At the hybrid DFT (HSE06) level, H interstitial in 3:1:2 (In:W:Zn) amorphous In-W-Zn oxide (remark: a learned potential made the glass; not checked against measurements; leaves out levels buried in the valence band) shows a standard deviation over sites of the occupied Kohn-Sham defect level, charge -1, hydroxyl beside two trapped electrons of 0.35 eV.
At the DFT (r2SCAN) level, hydrogen interstitial defect in a-Sn-Zn-O, Sn/Zn = 1/1 (remark: a learned potential made the glass; not checked against measurements; leaves out levels buried in the valence band; some of its traps are shallow in r2SCAN, and may ionise in a larger cell) shows a standard deviation over sites of the occupied Kohn-Sham defect level, charge -1, hydroxyl beside two trapped electrons of 0.34 eV.
At the DD-PBE0 level, an O vacancy holding one H in amorphous In2O3 (in cells of 150 atoms) (remark: a learned potential made the glass; not checked against measurements; leaves out levels buried in the valence band; some of its traps are shallow in r2SCAN, and may ionise in a larger cell) shows a standard deviation over sites of the occupied Kohn-Sham defect level, charge -1 of 0.25 eV.
According to DFT (r2SCAN), an H-occupied O vacancy in amorphous In-Mg oxide with In:Mg = 5:1 (remark: a learned potential made the glass; not checked against measurements; only 6 of 12 sites gave a value; leaves out levels buried in the valence band; some of its traps are shallow in r2SCAN, and may ionise in a larger cell) has a standard deviation over sites of the occupied Kohn-Sham defect level, charge -1 of 0.32 eV.
According to DFT (r2SCAN), hydrogen interstitial defect in a-In-Si-O, In/Si = 5/1 (remark: a learned potential made the glass; not checked against measurements; leaves out levels buried in the valence band; some of its traps are shallow in r2SCAN, and may ionise in a larger cell) has a standard deviation over sites of the occupied Kohn-Sham defect level, charge -1, hydroxyl beside two trapped electrons of 0.30 eV.
At the HISS level, H interstitial in 3:1:2 (In:Mg:Zn) amorphous In-Mg-Zn oxide (remark: a learned potential made the glass; not checked against measurements; leaves out levels buried in the valence band; some of its traps are shallow in r2SCAN, and may ionise in a larger cell) shows a standard deviation over sites of the occupied Kohn-Sham defect level, charge -1, hydroxyl beside two trapped electrons of 0.44 eV.